| crystal | system | theory | remark | result |
|---|---|---|---|---|
| W (110), bare | reaction SiPh(OMe)3 → SiPh(OMe)2* + OMe* (SiPh(OMe)3 = trimethoxy(phenyl)silane), 1.13 nm² periodic slab, gas held at 10 Pa | transition-state theory on r2SCAN+rVV10 | this method missed its lab check on sticking probabilities; crowded by its periodic images | log10 of the forward prefactor in s⁻¹ at 250 °C, with the adsorbed state as the initial state 13.3; log10 of the first-order rate constant for reaction of the adsorbed species, in s⁻¹, at 250 °C 7.9 |
| amorphous SiO2 with 4.1 OH per nm² | reaction MoF6 → MoF5* + F* at a full inhibitor layer of butylphosphonic acid (bound by BuPO3H2 + OH* → PC4H10O3* + H2O; 3.4 per nm²), less one molecule per cell,, 1.45 nm² cell, gas at 10 Pa | transition-state theory on r2SCAN+rVV10 | not checked against measurements; an unconfirmed saddle; one patch of a glass that a learned potential made; the slab has a lower form; with estimated vibrations | log10 of the forward prefactor in s⁻¹ at 400 °C, with the adsorbed state as the initial state 13.2; log10 of the first-order rate constant for reaction of the adsorbed species, in s⁻¹, at 400 °C 2.3 |